## Mg3Cd2HgS6 in P3m1
PET-MAD-S 1.6 (machine-learned potential) results
shear modulus (Hill average): 17.24 GPa
Young's modulus (Hill average): 47.08 GPa
elastic constant C11: 82.39 GPa
elastic constant C12: 49.75 GPa
elastic constant C13: 42.28 GPa
elastic constant C33: 90.22 GPa

## AuAgCu in Imm2
SevenNet-l3i5 (machine-learned potential) results
remark: doubtful: it relaxed to a cell whose proportions differ from the given one's by over 8%
shear modulus (Hill average): 24.42 GPa
Young's modulus (Hill average): 68.59 GPa
Poisson's ratio (Hill average): 0.404
longitudinal speed of sound in a polycrystal: 3.459 km/s
transverse speed of sound in a polycrystal: 1.387 km/s
elastic Debye temperature: 185.4 K

## MgCd2Zn2Se5 in R3m
PET-MAD-S 1.6 (machine-learned potential) results
shear modulus (Hill average): 19.98 GPa
Young's modulus (Hill average): 53.14 GPa
elastic constant C11: 78.70 GPa
elastic constant C12: 39.37 GPa
elastic constant C13: 33.90 GPa
elastic constant C33: 97.48 GPa

## TiSn3O8 in C222
DFT-r2SCAN results
shear modulus (Hill average): 54.55 GPa
Young's modulus (Hill average): 148.2 GPa
highest zone-centre vibration of the computed cell: 789.2 cm⁻¹
energy of mixing from TiO2 and SnO2 in the I41/amd structure: 16.95 meV/atom
Poisson's ratio (Hill average): 0.359
longitudinal speed of sound in a polycrystal: 6.659 km/s